pyrochlore Ca2Ir2O7, (110) face
functional: r²SCAN+rVV10
surface energy: 1.66 J/m2

cesium oxotetrafluorovanadate(V) (CsVOF4) (space group Pnma, #62), (112) face
functional: r2SCAN meta-GGA
surface energy: 0.14 J/m2

Mg24ZnNi7O32 (space group Pm-3m, #221), (100) face
functional: r²SCAN+U
surface energy: 1.09 J/m2

Ba2CuS3 (space group Immm), (001) surface
functional: r2SCAN meta-GGA
surface energy: 0.33 J/m2

SrPtSi2 (space group Cmcm), (131) surface
functional: r²SCAN+rVV10
surface energy: 1.15 J/m2

perovskite strontium cerate, (100) face
functional: r2SCAN meta-GGA
surface energy: 0.97 J/m2

CdZn2Te3 (space group Cc), (101) surface
functional: r²SCAN+rVV10
surface energy: 0.41 J/m2

Sc6As2S (space group P-62m, #189), (11-21) face
functional: r2SCAN meta-GGA
surface energy: 1.12 J/m2

ScMnPt2 (space group Pmmm, #47), (012) face
functional: r2SCAN meta-GGA
surface energy: 1.52 J/m2

Hf5Sn2 (space group C2/m), (401) surface
functional: r2SCAN meta-GGA
surface energy: 1.62 J/m2

TiAl3-type Pd3In, (100) face
functional: r2SCAN meta-GGA
surface energy: 1.47 J/m2

LaCoSb2 (space group P4/nmm, #129), (001) face
functional: r2SCAN meta-GGA
surface energy: 0.87 J/m2